DFT results

At the DFT-PBEsol level, TiCo (Pnma) shows an a-axis length of 5.205 angstrom, a b-axis lattice constant of 4.059 angstrom, a cell length c of 4.840 angstrom, a volumetric mass density of 6.939 g/cm^3 and an average nearest-neighbor distance of 2.364 angstrom.
When CO2 (cubic, molecular centres on fcc lattice, Pa-3) is measured, a = 5.56 Å. When CO2 (solid, Pa-3) at ambient pressure is measured, the density is 1.627 g/cm³ (143 K). At the HSE06+D3 level, CO₂ phase I (under 2 GPa pressure) shows an a-axis length of 5.390 angstrom, a volumetric mass density of 1.867 g/cm^3, an average nearest-neighbor distance of 1.160 angstrom, a shortest O–neighbor distance in the first coordination shell of 1.160 angstrom, a longest O–X distance (X = first-shell neighbor) of 1.160 angstrom and a volume strain εV of -14.62 %.
At the DFT-PBEsol level, PuSe (Pm-3m) shows an a-axis length of 3.516 angstrom, a volumetric mass density of 12.34 g/cm^3 and an average nearest-neighbor distance of 3.045 angstrom.
According to HSE06+D3, ordered Sn₀.₇₅Si₀.₂₅SSe (P2/m) ((100) plane strained biaxially by +1.5%) has an a-axis length of 6.251 angstrom, a b-axis lattice constant of 3.703 angstrom, a cell length c of 12.75 angstrom, a volumetric mass density of 4.662 g/cm^3, an average nearest-neighbor distance of 2.521 angstrom and a shortest S–neighbor distance in the first coordination shell of 2.315 angstrom.
According to DFT-r2SCAN, La4Ni6Au2SiGe7 (I-42m) (+1% biaxial strain in the (001) plane) has an a-axis length of 6.056 angstrom, a cell length c of 19.61 angstrom, a volumetric mass density of 8.490 g/cm^3, an average nearest-neighbor distance of 2.587 angstrom, a shortest Au–neighbor distance in the first coordination shell of 2.563 angstrom and a longest Au–X distance (X = first-shell neighbor) of 2.564 angstrom.
At the DFT-r2SCAN level, Cd₈Pb (I4/mmm) (remark: doubtful: the k-mesh, or the interpolation on it, may be too coarse) shows an a-axis length of 9.544 angstrom and a cell length c of 4.539 angstrom.
At the DFT-r2SCAN level, SnSb₃ (R-3m) (ε_[11-20] = +1%, uniaxial) shows an a-axis length of 8.624 angstrom, a cell length c of 11.39 angstrom, a volumetric mass density of 6.532 g/cm^3, an average nearest-neighbor distance of 2.903 angstrom, a shortest Sn–neighbor distance in the first coordination shell of 2.983 angstrom and a longest Sn–X distance (X = first-shell neighbor) of 3.313 angstrom.
At the r2SCAN+rVV10 level, Ti₄SnS₆Se₄ (P3m1) (under 0.5 GPa pressure) shows an a-axis length of 3.520 angstrom, a cell length c of 29.32 angstrom, a volumetric mass density of 4.319 g/cm^3, an average nearest-neighbor distance of 2.485 angstrom and an average of the 6 shortest interatomic distances from the Ti site of 2.483 angstrom.
According to DFT-r2SCAN, Hf₃GaC₂ (P6₃/mmc) has an a-axis length of 3.287 angstrom, a cell length c of 19.16 angstrom, a volumetric mass density of 11.66 g/cm^3 and an average nearest-neighbor distance of 2.367 angstrom.
At the DFT-r2SCAN level, CoNiV₂P₄ (P-3m1) shows an a-axis length of 3.275 angstrom, a cell length c of 10.93 angstrom, a volumetric mass density of 5.614 g/cm^3 and an average nearest-neighbor distance of 2.297 angstrom.
According to r2SCAN+rVV10, TiZrVTe₆ (Cm) ((001) plane strained biaxially by +0.8%) has an a-axis length of 14.98 angstrom, a b-axis lattice constant of 3.844 angstrom, a cell length c of 9.423 angstrom, a volumetric mass density of 6.194 g/cm^3, an average nearest-neighbor distance of 2.780 angstrom and a shortest Zr–neighbor distance in the first coordination shell of 2.845 angstrom.
According to r2SCAN+D3(BJ), C₇H₆N₄S (P-1) (under 1 GPa pressure) has an a-axis length of 3.693 angstrom, a b-axis lattice constant of 8.454 angstrom, a cell length c of 11.54 angstrom, a volumetric mass density of 1.657 g/cm^3, an average nearest-neighbor distance of 1.227 angstrom and a shortest C–neighbor distance in the first coordination shell of 1.087 angstrom.
At the DFT-r2SCAN level, Sr2CoN2O8 (C2/m) (at 2 GPa) (remark: doubtful: the cells may be in different spin or electronic states, so their differences needn't come from the stated change) shows an a-axis length of 11.33 angstrom, a b-axis lattice constant of 4.767 angstrom, a cell length c of 6.226 angstrom, a volumetric mass density of 3.969 g/cm^3, an average nearest-neighbor distance of 1.590 angstrom and a shortest O–neighbor distance in the first coordination shell of 1.311 angstrom.
According to DFT-r2SCAN, Ag₄In₃ (I4/mmm) (under 5 GPa pressure) has an a-axis length of 3.602 angstrom, a cell length c of 20.47 angstrom, a volumetric mass density of 9.700 g/cm^3, an average nearest-neighbor distance of 2.840 angstrom, a shortest In–neighbor distance in the first coordination shell of 2.815 angstrom and a longest In–X distance (X = first-shell neighbor) of 3.091 angstrom.
Experimentally, unstrained TiAl2 (HfGa2 type, I41/amd) has a = 3.976, c = 24.36 Å. Experimentally, unstrained TiAl2 (I41/amd) has a density of 3.512 g/cm³ (X-ray density). At the DFT-r2SCAN level, HfGa2-type TiAl₂ ((001) plane strained biaxially by +3%) shows an a-axis length of 4.066 angstrom, a cell length c of 23.73 angstrom, a volumetric mass density of 3.449 g/cm^3, an average nearest-neighbor distance of 2.743 angstrom, a shortest Ti–neighbor distance in the first coordination shell of 2.747 angstrom and a longest Ti–X distance (X = first-shell neighbor) of 3.013 angstrom.
At the DFT-r2SCAN level, Sc₃TiSn₂N₂ (P3m1) ((0001) plane strained biaxially by +1.6%) shows an a-axis length of 3.298 angstrom, a cell length c of 14.11 angstrom, a volumetric mass density of 5.597 g/cm^3, an average nearest-neighbor distance of 2.417 angstrom, a shortest N–neighbor distance in the first coordination shell of 2.176 angstrom and a longest N–X distance (X = first-shell neighbor) of 2.244 angstrom.
At the DFT-r2SCAN level, Fe3Pd3Mn2 (Pmmm) (remark: not the ground state) shows an a-axis length of 3.515 angstrom, a b-axis lattice constant of 3.937 angstrom, a cell length c of 8.147 angstrom, a volumetric mass density of 8.788 g/cm^3, an average nearest-neighbor distance of 2.639 angstrom and a shortest Fe–neighbor distance in the first coordination shell of 2.639 angstrom.
According to DFT-PBEsol, Hf2ZrTiO8 (Pm) (+2% uniaxial strain along [001]) has an a-axis length of 6.251 angstrom, a b-axis lattice constant of 3.918 angstrom, a cell length c of 9.621 angstrom, a volumetric mass density of 4.398 g/cm^3, an average nearest-neighbor distance of 1.931 angstrom and a shortest Ti–neighbor distance in the first coordination shell of 1.799 angstrom.
According to HSE06+D3, Bi₅SbS₄Te₅ (P3m1) ((0001) plane strained biaxially by +2%) has an a-axis length of 4.276 angstrom, a cell length c of 29.38 angstrom, a volumetric mass density of 6.899 g/cm^3, an average nearest-neighbor distance of 2.933 angstrom, a shortest Te–neighbor distance in the first coordination shell of 2.975 angstrom and a longest Te–X distance (X = first-shell neighbor) of 3.249 angstrom.
At the DFT-r2SCAN level, Ti4Pd2Si3Ge (Amm2) shows an a-axis length of 3.780 angstrom, a b-axis lattice constant of 8.910 angstrom, a cell length c of 8.885 angstrom, a volumetric mass density of 6.229 g/cm^3 and an average nearest-neighbor distance of 2.456 angstrom.
According to DFT-PBEsol, La₂Zn₂Cu (C2/m) has an a-axis length of 10.06 angstrom, a b-axis lattice constant of 4.569 angstrom, a cell length c of 10.83 angstrom, a volumetric mass density of 7.071 g/cm^3, an average nearest-neighbor distance of 2.703 angstrom and a conventional unit cell angle β of 117.0 °.
According to DFT-r2SCAN, Y₃InN₂ (P6₃/mmc) (under 8 GPa pressure) has an a-axis length of 3.430 angstrom, a cell length c of 20.91 angstrom, a volumetric mass density of 6.382 g/cm^3, an average nearest-neighbor distance of 2.509 angstrom, a shortest N–neighbor distance in the first coordination shell of 2.349 angstrom and a longest N–X distance (X = first-shell neighbor) of 2.444 angstrom.
At the DFT-PBEsol level, OsTlCl₆ (R-3m) shows an a-axis length of 9.411 angstrom, a cell length c of 8.047 angstrom, a volumetric mass density of 4.902 g/cm^3 and an average nearest-neighbor distance of 2.415 angstrom.
According to DFT-HSE06, BaSiP₂O₈ (C2/m) ((001) plane strained biaxially by -2.4%) has an a-axis length of 7.775 angstrom, a b-axis lattice constant of 4.835 angstrom, a cell length c of 7.763 angstrom, a volumetric mass density of 4.058 g/cm^3, an average nearest-neighbor distance of 1.634 angstrom and a shortest Ba–neighbor distance in the first coordination shell of 2.735 angstrom.